Computed values

At the r2SCAN+SOC level, a Pt2Te(11-20) slab [P63/mmc] (t_film = 7.8 Å) shows a work function of 5.0 eV.
At the hybrid DFT (HSE06) level, a GeTiY(100) slab [I4/mmm] (t_film = 6.0 Å) shows a work function of 3.7 eV.
At the HISS level, a Co2GeRuSi2(110) slab [P4mm] (t_film = 6.1 Å) (remark: doubtful) shows a work function of 4.6 eV.
According to mBEEF, the (001) surface of Y2Al3Si2 [C2/m] (6.4 Å film) has a work function of 3.6 eV.
According to hybrid DFT (HSE06), a B27 titanium monosilicide(110) slab (t_film = 6.3 Å) has a work function of 3.9 eV.
According to DFT (r2SCAN), an AlPd3(101) slab [I4/mcm] (t_film = 8.9 Å) has a work function of 4.8 eV.
According to rev-vdW-DF2, a (010) film of NbW2Mo (about 9 Å thick (on the ordered crystal's own axes), with Ta for the outermost Mo) has a work function of 5.0 eV.
According to DFT-PBEsol, a free-standing 2D crystal of Cl4ORuTl has a work function of 6.5 eV.